Computed values

GaN [P6_3mc, hexagonal], As_N at the perfect basal screw dislocation, Burgers vector 1/3⟨11-20⟩, line along ⟨11-20⟩, core structure: shuffle set, in the middle of a six-membered ring, one defect per 12.7 Å of line; r²SCAN; distance between arsenic and its closest atom in the bulk, charge 0 2.25 angstrom; Löwdin partial charge of As in the bulk for the 0 charge state -0.20 e; ΔV_rel (bulk, q = 0) 17.2 Å3